Simulation summary

compound & system & theory & remark & d(Cl_ads–O_surf), shortest [Å] & Mo height of the precursor above the pristine layer's top heavy atom [Å] & adsorbate net charge from Bader analysis [e] \\
\hline
a-SiO$_{2}$ with an OH site density of 4.1 sites/nm² & MoCl5 adsorbed on a full inhibitor layer of pinacolborane (bound by HBpin + H* → BC6H12O2* + H2; 2.8 per nm²), less one molecule per cell,, cell footprint 1.45 nm² & r2SCAN+rVV10 & one patch of a glass that a learned potential made; the slab has a lower form & 2.99 & -1.8 & -0.01 \\